DFT (r2SCAN) run on tetragonal K7Li4Ca4Au4 intermetallic (I4/mmm) finished: net magnetic moment μ = 0.0 μ_B/atom
DFT (r2SCAN) run on tetragonal KBe4GeAs2 (P4mm) finished: net magnetic moment μ = 0.0 μ_B/atom
DFT (r2SCAN) run on DyThN2 (R-3m) (remark: 4f moments left out) finished: net magnetic moment μ = 0.0 μ_B/atom
DFT (r2SCAN) run on tetragonal tantalum selenide (Ta2Se) (P4/nmm) finished: net magnetic moment μ = 0.0 μ_B/atom
DFT (r2SCAN) run on Li5Ir2AlSi2 (R3m) finished: net magnetic moment μ = 0.0 μ_B/atom
DFT-PBEsol run on CoNi2Be2Si2 (R-3m) finished: net magnetic moment μ = 0.0 μ_B/atom
rev-vdW-DF2 run on moschelite (dimercury diiodide) finished: net magnetic moment μ = 0.0 μ_B/atom
DFT-PBE run on cubic palladium aluminum silicide (PdAlSi) (F-43m) finished: net magnetic moment μ = 0.0 μ_B/atom
r²SCAN+rVV10 run on monoclinic lanthanum lutetium bismuth oxide (LaLuBiO2) (C2/m) finished: net magnetic moment μ = 0.0 μ_B/atom
DFT (r2SCAN) run on monoclinic lanthanum gold arsenide (LaAuAs2) (P21/m) finished: net magnetic moment μ = 0.0 μ_B/atom
r²SCAN+U run on rhombohedral FeAsF6 (R3) finished: net magnetic moment μ = 0.0 μ_B/atom
r²SCAN+rVV10 run on tetragonal yttrium rhodium silicide (YRh4Si2) (P42/mnm) finished: net magnetic moment μ = 0.0 μ_B/atom
r²SCAN+rVV10 run on Cs2NaBiBr6 (Fm-3m) finished: net magnetic moment μ = 0.0 μ_B/atom
DFT (LDA) run on rhombohedral In3Pb4 intermetallic (R-3m) finished: net magnetic moment μ = 0.0 μ_B/atom
r²SCAN+D4 run on hexagonal ArAs2 (P63/mmc) finished: net magnetic moment μ = 0.0 μ_B/atom
DFT (r2SCAN) run on Ba2BiSbAs (Imm2) finished: net magnetic moment μ = 0.0 μ_B/atom
DFT (r2SCAN) run on tetragonal lithium magnesium titanium oxide (Li2MgTiO4) (I-4m2) finished: net magnetic moment μ = 0.0 μ_B/atom
DFT (r2SCAN) run on α-diarsenic tritelluride (C2/m) finished: net magnetic moment μ = 0.0 μ_B/atom
DFT (r2SCAN) run on hexagonal vanadium molybdenum phosphide (V3MoP4) (P-6m2) finished: net magnetic moment μ = 0.0 μ_B/atom
r²SCAN+rVV10 run on orthorhombic sodium radium barium oxide (NaRaBaO) (Cmm2) finished: net magnetic moment μ = 0.0 μ_B/atom
HSE06+D3 run on rhombohedral potassium tribromide (R-3m) finished: net magnetic moment μ = 0.0 μ_B/atom
DFT (r2SCAN) run on trigonal barium strontium hydride (BaSrH3) (P3m1) finished: net magnetic moment μ = 0.1 μ_B/atom
DFT (r2SCAN) run on hexagonal strontium palladium phosphide (SrPdP) (P63/mmc) finished: net magnetic moment μ = 0.0 μ_B/atom
DFT (r2SCAN) run on orthorhombic lanthanum indium antimonide (LaInSb2) (Cmcm) finished: net magnetic moment μ = 0.0 μ_B/atom